Computed values

Pt1 Sn2 Te6 [P$\bar{3}$m1] by DFT (LDA) (remark: doubtful) -> density of states within about 0.2 eV of the Fermi energy 0.580 states/eV per atom
Bi1 Hf1 Sb1 [P4/nmm] by revTPSS -> computed band gap E$_{g}$ 0.00 eV